PET-OMat-S (machine-learned potential) predicts that Ga4AlP5 (No. 44) has a bulk modulus of 76 GPa.
hybrid DFT (HSE06) predicts that TiRh2Cu (No. 123) has a bulk modulus of 219 GPa.
MACE-MPA-0 (machine-learned potential) predicts that Zn2SnSe4 (No. 82) has a bulk modulus of 34 GPa.
DFT (r2SCAN) gives SrMg2Au (Cmcm) a bulk modulus of 38 GPa.
PET-OMAD-S (machine-learned potential) gives ScHf2Rh3 (No. 123) (remark: doubtful: it relaxed to a cell whose proportions differ from the given one's by over 8%) a bulk modulus of 158 GPa.
PET-MAD-S 1.6 (machine-learned potential) gives Ba3Sr5Pb16 (Pm) a bulk modulus of 26 GPa.
DFT-PBEsol predicts that V2CSn MAX phase (P63/mmc) has a bulk modulus of 152 GPa.
DFT-PBEsol gives CaScCuTe3 (Cmcm) a bulk modulus of 48 GPa.
HSE03+SOC predicts that Cs2KRbS2 (No. 115) has a bulk modulus of 16 GPa.
HISS predicts that SrLiSi (P63/mmc) has a bulk modulus of 35 GPa.
EAM (force field) gives Zr3TiFe2Al6 (No. 160) (remark: doubtful: it relaxed to a cell whose proportions differ from the given one's by over 8%) a bulk modulus of 121 GPa.
DFT-PBEsol predicts that V4InSiC2 (No. 187) has a bulk modulus of 192 GPa.
DFT-PBEsol predicts that Al6Si5 (R-3c) has a bulk modulus of 81 GPa.
rVV10 gives Mo2Pt2Se7Te (No. 156) a bulk modulus of 41 GPa.
PET-OMat-S (machine-learned potential) predicts that CuAgSb (No. 129) has a bulk modulus of 83 GPa.
SevenNet-0 (machine-learned potential) predicts that Mn3Pb (Pm-3m) (remark: not the ground state) has a bulk modulus of 78 GPa.
MACE-MPA-0 (machine-learned potential) gives NaAgCdPbO4 (I-4) a bulk modulus of 60 GPa.
DFT-PBEsol gives SrHg2Al2 (No. 139) a bulk modulus of 63 GPa.
DFT-PBEsol gives BaIrNiAu (No. 160) a bulk modulus of 76 GPa.
SevenNet-l3i5 (machine-learned potential) gives Ti5TaAl2C4 (No. 156) a bulk modulus of 169 GPa.
PET-OMAD-S (machine-learned potential) predicts that Hg3Se2Te (P3m1) has a bulk modulus of 46 GPa.
MACE-MPA-0 (machine-learned potential) gives Y2Au2Te (No. 187) a bulk modulus of 69 GPa.
PET-OMAD-S (machine-learned potential) gives GaAl2N3 (No. 36) a bulk modulus of 191 GPa.
DFT (r2SCAN) gives Rh5Pb (No. 155) a bulk modulus of 222 GPa.